Computed values

Calculations on the reactant complex of the gas-phase abstraction Ir(MeCp)(cod) + OH → Ir(cyclo[C(CH2)CHCHCHCH])(cod) + H2O (doublet; cod: 1,5-cyclooctadiene) with ωB97X-D3(BJ) yield a length of the C–H bond that is cleaved in the reaction of 1.10 Å, a MBO of the C–H bond that breaks in the reaction of 0.93, an O–H distance (bond formed in the reaction) of 2.37 Å and a bond order (Mayer) of the O–H bond formed on going from reactants to products of 0.03.
With r²SCAN with HSE06 band edges, we obtain for a Co interstitial in rutile titanium(IV) oxide (P42/mnm) (with the pure elements as reservoirs) (remark: a lower state may be missing; not checked against measurements) an energy of defect formation with the Fermi level at the gap centre of -1.18 eV and a favoured charge state with the Fermi energy at the middle of the band gap of 3 e.
Calculations on the gas-phase dissociative electron attachment e⁻ + ZnEt(OMe) → Zn(OMe)⁻ + C2H5 with B2GP-PLYP-D3(BJ)//ωB97X-D3(BJ) (remark: not checked against measurements) yield a 0 K thermochemical threshold energy of 1.27 eV.
Calculations on an In atom (bonded to 5 O at 2.07 to 2.45 Å) in low-density amorphous structure of InGaZnO4 at 4.75 grams per cubic centimetre (defect-free, quenched sample 6) with r²SCAN with semicore states (remark: such values missed their lab check, which had only other elements; a learned potential made the glass) yield a quadrupole coupling constant C_Q of ¹¹⁵In of 379 MHz.
With r²SCAN with spin–orbit coupling + a Boltzmann size-effect model, we obtain for orthorhombic Al6Re (Cmcm) (averaged over orientations, single crystal with fully diffuse surfaces) (remark: not checked against measurements; its bulk resistivity comes from a calculation that missed its lab check) a 295 K resistivity of a 5 nm-thick film of 90.4 uOhm cm, a 295 K resistivity of a 10 nm-thick film of 73.4 uOhm cm, a 295 K resistivity of a 20 nm-thick film of 64.7 uOhm cm and a 295 K resistivity of a 50 nm-thick film of 59.7 uOhm cm.
With PBEsol, we obtain for a H–O defect pair (H_i–O_i) in diamond-cubic germanium (at the measured lattice, charge +1, C2 symmetry, local vibrational mode: the 2nd highest of 5, a bend or wag of H across its bond to O) an ω_harm (64-site cell, 1 k-point) of 1019 cm⁻¹.
Calculations on a vacuum-separated Hf0.5Zr0.5O2 (001) slab containing 6 cation planes and constructed from the non-centrosymmetric orthorhombic structure (space group Pca2_1) (polar axis c, Hf and Zr in alternate planes, with 3 H2O taken up on each face per 26 Å² cell, faces named by its polarization as cut) with r²SCAN+rVV10 (remark: not checked against measurements; the film left that phase as it relaxed, and what it became depends on the search) yield an average nearest-neighbour bond length in cation plane 1 starting from the polarisation's positive face of 2.188 Å, an average nearest-neighbour bond length in cation plane 2 starting from the polarisation's positive face of 2.124 Å, an average nearest-neighbour bond length in cation plane 3 starting from the polarisation's positive face of 2.144 Å, an average nearest-neighbour bond length in cation plane 4 starting from the polarisation's positive face of 2.145 Å, an average nearest-neighbour bond length in cation plane 5 starting from the polarisation's positive face of 2.125 Å and an average nearest-neighbour bond length in cation plane 6 starting from the polarisation's positive face of 2.188 Å.
Calculations on O vacancy in amorphous In–Ga–Zn–O with a cation ratio In:Ga:Zn of 2:1:2 (161-atom sample no. 2) with HSE06 + transition-state theory with r²SCAN prefactors (remark: a learned potential made the glass; not checked against measurements) yield a log10 D (cm²/s) at 100 °C, EF at the CBM, with trapping in charge state 0 of -19.8, a log10 D (cm²/s) at 200 °C, EF at the CBM, with trapping in charge state 0 of -15.9, a log10 D (cm²/s) at 300 °C, EF at the CBM, with trapping in charge state 0 of -13.3 and a log10 D (cm²/s) at 400 °C, EF at the CBM, with trapping in charge state 0 of -11.6.